Calculated properties

## Cu2TiS3 in C2/m
HSE results
average distance from the Ti site to its 9 nearest neighbors: 2.593 angstrom

## Cu2TiSTe2 in C2/m
r²SCAN results
average distance from the Ti site to its 9 nearest neighbors: 2.793 angstrom